When the Al–O complex (Al_Si–O_i) in β-Si3N4 is calculated with r²SCAN (remark: the host may rearrange around Al_Si–O_i(-3)), the metastable triple acceptor level (3-/2-) above E_v is 2.04 eV. We ran r²SCAN on the O self-interstitial in m-ZrO2 and found that its metastable double donor level (+/2+) above E_v is 0.15 eV, its metastable donor level (0/+) above E_v is 0.32 eV, its metastable acceptor level (-/0) above E_v is 2.01 eV and its metastable double acceptor level (2-/-) above E_v is 1.32 eV.